{"compound": "Mg2SbN3", "space_group": "Cc", "method": "HSE", "atomic volume [A^3/atom]": 13}
{"compound": "LiBaInP2", "space_group": "C2/c", "method": "GGA-PBE", "calculated minimum direct energy gap [eV]": 1.17}
{"compound": "Na2ICl", "space_group": "P3m1", "method": "r²SCAN", "calculated E_gap [eV]": 3.7}
{"compound": "LaRh2Ga3", "space_group": "P6/mmm", "method": "r²SCAN", "atomic volume [A^3/atom]": 18}
{"compound": "SmZrSb", "space_group": "I4/mmm", "method": "r²SCAN", "atomic volume [A^3/atom]": 26}
{"compound": "Th2N2Te3", "space_group": "Immm", "method": "r²SCAN+rVV10", "magnetic moment per atom [μB/atom]": 0.0}
{"compound": "V3(BO3)2", "space_group": "Pnnm", "method": "r²SCAN", "formation energy per atom [eV/atom]": -2.4}
{"compound": "MnTcO4", "space_group": "I4_1md", "method": "r²SCAN+U", "spin polarisation of the current along its most favourable direction [%]": 0.0, "largest altermagnetic band splitting [eV]": 0.00, "average altermagnetic spin splitting [eV]": 0.000, "E(lowest non-altermagnetic order) − E(lowest altermagnetic order) [meV per magnetic atom]": -109.9}
{"compound": "La5FeGe3", "space_group": "P6_3/mcm", "method": "r²SCAN", "atomic volume [A^3/atom]": 28}
{"compound": "SiH3(NH2)", "space_group": "Cmc2_1", "method": "r²SCAN+D4", "atomic volume [A^3/atom]": 9}
{"compound": "HfAuSi", "space_group": "Pnma", "method": "r²SCAN", "atomic volume [A^3/atom]": 17}
{"compound": "Cs4KInTe4", "space_group": "I-4", "method": "r²SCAN+rVV10", "magnetic moment per atom [μB/atom]": 0.0}